Within r2SCAN, an O atom (bonded to 3 Ga; 2.70 Å from the defect) at an O vacancy with one H 2.9 Å away (charge -1; as H on metal; the missing O was bonded to 3 Ga; the metals nearest to the vacant site are Ga at 1.3 Å, Ga at 1.6 Å, Ga at 2.6 Å, Ga at 3.5 Å and Ga at 3.5 Å) in non-crystalline Ga2O3 (remark: such values missed their lab check; a learned potential made the glass; metals trap two of the electrons) is found to have a quadrupole coupling C_Q of ¹⁷O of 5.07 MHz and a field-gradient asymmetry η of 0.42.